## bare W(110), reaction ZrCl4 → ZrCl3* + Cl* at a full inhibitor layer of butanethiol (bound by BuSH → C4H9S* + ½ H2; 6.1 per nm²), 1.48 nm² cell
optB88-vdW//r2SCAN+rVV10 results
remark: not checked against measurements; the top may be a constrained point on the way into the layer
transition-state energy (relative to the separated reactants): 3.57 eV